[r2SCAN meta-GGA] LiIrSe₂ (R3̄m), under biaxial strain of +3% in the (112̄0) plane (remark: without LO-TO splitting): highest-frequency Γ mode without LO–TO splitting = 211 cm^-1
[GGA-PBEsol] aluminum thiophosphate (I4̄), under biaxial strain of +1.5% in the (001) plane (remark: without LO-TO splitting): highest-frequency Γ mode without LO–TO splitting = 543 cm^-1
[HSE06 hybrid DFT] PbCdSn₂Se₄ (C2/m) (remark: without LO-TO splitting): highest-frequency Γ mode without LO–TO splitting = 153 cm^-1
[GGA-PBEsol] CuInPd (P2₁/m) (remark: without LO-TO splitting): highest-frequency Γ mode without LO–TO splitting = 199 cm^-1